Calculated properties

one ruthenium atom on an unsupported hexagonal BN monolayer with a 21.8° tilt boundary of five- and seven-membered rings, with N-N bonds was studied in rev-vdW-DF2 on r²SCAN+rVV10 geometries (remark: the same calculation in r2SCAN+rVV10 missed its lab check), where its E_ads at the most favorable site, referenced to the isolated atom, positive for binding equals 2.20 eV and its energy at the most stable site relative to an adatom on the pristine sheet equals -1.04 eV.
An O atom (bonded to 3 Ga at 1.86 to 1.89 Å) in amorphous phase of In-Ga-Zn-O with 1:3:2 cation stoichiometry (quenched structure 1, no defects) was studied in LAK on r²SCAN geometries (remark: such values missed their lab check; a learned potential made the glass), where its C_Q(¹⁷O) equals 5.31 MHz.
The etch step (*Si)2(*SiH)SiH + HCl(g) → (*Si)2SiHCl + *SiH2 (HCl breaking the Si-Si dimer bond; doped with P; P in place of a subsurface Si, two bonds from the site) on Si(100)-(2×1), with one H on each dimer atom (1.18 nm² cell) was studied in RPBE//r²SCAN+rVV10 (remark: not checked against measurements; a state is metallic, and so sensitive to the k-mesh; for very heavy doping, and the dopant's effect is uncertain by about 0.1 eV), where its product energy relative to the separated reactants equals -0.24 eV.
An O atom (bonded to 3 Ga; 2.64 Å from the defect) at interstitial H (charge +1; as a hydroxyl; nearest metals Ga at 2.4 Å, In at 2.7 Å, Ga at 2.8 Å, Zn at 2.9 Å and Ga at 2.9 Å) in amorphous InGaZnO4 of low density (5.53 g/cm³) was studied in LAK on r²SCAN geometries (remark: such values missed their lab check; a learned potential made the glass), where its C_Q(¹⁷O) equals 4.36 MHz.